First-principles data

We ran vdW-DF-C09 on cubic iron(II) molybdate (F-43m) and found that its DOS within ~0.4 eV of E$_{F}$ is 0.384 states/eV per atom, its spin polarization near the Fermi level is -100 % and its maximum spin magnetic moment on a single atom is 3.488 μB.
We ran HSE06 on a neutral Pt-site vacancy in Ba$_{2}$PtSi (#160) (28-atom cell) and found that its DOS within ~0.4 eV of E$_{F}$ is 0.596 states/eV per atom.
When Pd$_{5}$Ag$_{2}$CuAuSn$_{3}$ (#8) is calculated with HSE06, the DOS within ~0.4 eV of E$_{F}$ is 0.294 states/eV per atom.
When CaGa4 (I4/mmm) is calculated with BEEF-vdW, the DOS within ~0.4 eV of E$_{F}$ is 0.253 states/eV per atom.